First-principles data

H:Si(001)-2×1, gain peak (mostly the symmetric B-H stretch of BH2 bonded to two Si) in the infrared difference spectrum (after less before, reacting groups only, field normal to the surface, 20 cm-1 line width) of the step BH3(g) + H* → BH2* + H2(g) (at a surface Si atom), 2.4 nm² cell by r²SCAN+rVV10 (remark: the product may have lower forms) -> harm. freq. 2464 1/cm